First-principles data

* CoSi2 (Fm-3m), interstitial O, having pushed one Co off its site: r²SCAN (remark: another form may be the real one; another form has nearly the same energy) distance from the O defect atom to the nearest Co site of the perfect lattice 0.97 Å